First-principles data

Al2BN3 (Amm2)
functional: DFT-r2SCAN
remark: doubtful: it includes the strain energy of another functional's geometry
formation enthalpy: -1.1 eV/atom